DFT results

r²SCAN+U shifted to the HSE06 gap run on tetragonal Ta2CeCsO7 (No. 123) finished: onset of direct absorption at 1 per μm = 5.12 eV, theoretical onset above band gap = 2.31 eV, onset of direct absorption at 10 per μm = 6.05 eV, direct absorption at 589 nm = 0.00 per μm, efficiency of an ideal solar cell 0.5 μm thick by direct absorption = 2.7 %